rev-vdW-DF2 predicts that the band of the antisymmetric deformation of GeH3 bonded to Si (one mode per cell) at the reacting site after the step Ge2H6(g) → GeH3* + GeH3* (at neighbouring atoms of two dimers in one row (bare Si and bare Ge)) on otherwise H-terminated Si(001)-2×1 (2.4 nm² surface cell) (remark: the product may have lower forms) has a band position (harmonic approximation) of 852 cm-1.
GGA-PBEsol predicts that the band of the bend of OH bonded to Si (one mode per cell) at the reacting site after the step O-H* + SiMe3Cl → O-SiMe2Cl* + CH4 on amorphous SiO2 with 4.1 OH per nm² (1.5 nm² cell) (remark: such values missed their lab check in r2SCAN+rVV10; one small patch, and a learned potential made the glass; the product may have lower forms) has a band position (harmonic approximation) of 970 cm-1.